a-InGaZnO4 (low density, 4.75 g/cc), In atom (bonded to 5 O at 2.02 to 2.38 Å), quenched, defect-free, sample ID 3 / r²SCAN with semicore states (remark: such values missed their lab check, which had only other elements; a learned potential made the glass) / quadrupole coupling constant C_Q of ¹¹⁵In: -385 MHz